Within r2SCAN meta-GGA, Zn₁₈NbW₁₇N₃₆(0001) in P-6m2 is found to have a surface energy per unit area of 1.8 J m-2. CaNi₄B(11-21) in P6/mmm (treated as non-magnetic) was studied in DFT (PBEsol), where its surface energy per unit area equals 2.1 J m-2. NbMnCo₄ in F-43m was studied in r2SCAN meta-GGA, where its total magnetic moment per atom equals 1.6 Bohr magnetons per atom. GaAsSe3 in Cmc21 was studied in G0W0 with spin-orbit coupling, where its theoretical band-gap energy equals 1.6 eV.